DFT results

Q: What does PBE0@PBE give for a free-standing 2D crystal of gallium(II) selenide (+2.25% equibiaxial in-plane strain)?
A: The IP is 6.51 eV.

Q: What does DFT-PBEsol give for a free-standing 2D crystal of ordered GaTe$_{0.5}$Se$_{0.25}$S$_{0.25}$ (remark: doubtful)?
A: The IP is 4.95 eV.

Task: estimate the DFT-HSE06 result for a sheet of GeSSe (+1.5% biaxial strain in its plane) (remark: doubtful).
Answer: IP 6.62 eV

Q: What does DFT-PBE give for a sheet of W2MoS3Se3 (-1.2% uniaxial strain in its plane, at right angles to a shortest lattice vector) (remark: doubtful)?
A: The IP is 5.27 eV.

Task: estimate the DFT-PBE result for a free-standing 2D crystal of ordered GeS$_{0.5}$Se$_{0.5}$.
Answer: IP 4.69 eV

Q: What does DFT-PBEsol give for a free-standing 2D crystal of GeSb$_{2}$S$_{2}$Te$_{2}$ (remark: doubtful)?
A: The IP is 5.20 eV.

Task: estimate the DFT-r2SCAN result for a free-standing 2D crystal of magnesium dichloride.
Answer: IP 8.67 eV

Task: estimate the DFT-HSE06 result for a free-standing 2D crystal of ordered WS$_{1.5}$Se$_{0.5}$ (+2% equibiaxial in-plane strain) (remark: doubtful).
Answer: IP 6.11 eV

Task: estimate the DFT (LDA) result for a free-standing 2D crystal of boron nitride (-0.75% equibiaxial in-plane strain).
Answer: IP 6.19 eV

Task: estimate the DFT-PBE result for a free-standing 2D crystal of chromium(III) iodide (+3% equibiaxial in-plane strain).
Answer: IP 5.58 eV

Q: What does DFT-PBE give for a free-standing 2D crystal of ordered ZrSe$_{1.5}$S$_{1.5}$ (+1% equibiaxial in-plane strain) (remark: doubtful)?
A: The IP is 5.24 eV.

Task: estimate the DFT-PBEsol result for a free-standing 2D crystal of stannous oxide.
Answer: IP 5.54 eV

Q: What does r2SCAN+rVV10 give for a free-standing 2D crystal of vanadium(III) oxybromide?
A: The IP is 5.55 eV.

Task: estimate the DFT-PBE result for a free-standing 2D crystal of Sn$_{2}$HfSSe$_{5}$ (uniaxial Δa/a$_{0}$ = -0.5%, with a the shortest lattice vector) (remark: doubtful).
Answer: IP 5.91 eV

Q: What does DFT-PBEsol give for a sheet of Hf2ZrS2Se4 (+2.25% uniaxial strain in its plane, at right angles to a shortest lattice vector)?
A: The IP is 5.66 eV.

Task: estimate the DFT-PBE result for a free-standing 2D crystal of GeYSbSe$_{4}$.
Answer: IP 5.80 eV